Crystal	Case	Method	Remark	Transition level above valence band of orthorhombic HfO2 (0/-2) [eV]	Transition level below conduction band of orthorhombic HfO2 (0/-2) [eV]	Transition level above valence band of amorphous SiO2 (0/-2) [eV]	Transition level below conduction band of amorphous SiO2 (0/-2) [eV]
O_i near the o-HfO2(100)/a-SiO2 interface	1.3 Å into the amorphous SiO2 from interface 1, bonded to 1 O + 1 Si at charge 0, bonded to 1 Hf + 1 Si at charge -2	hybrid DFT (HSE06)	one site in one model; this method missed its lab check	2.17	3.86	2.71	4.76